DFT results

Compound  Symmetry  Case  Method  Share of the lattice thermal conductivity that is tunnelling between modes at 300 K by the Boltzmann equation in a learned potential [%]  Share of the heat-carrying phonons' scattering that is by four-phonon collisions at 300 K by the Boltzmann equation in a learned potential [%]  Free path beyond which half of the heat is carried at 300 K by the Boltzmann equation in a learned potential [nm]
Cs2Zn10P3I13  Cm  temperature: 300  Boltzmann equation in PET-MAD, on a structure that the potential relaxed and DFT didn't  43  20  8.9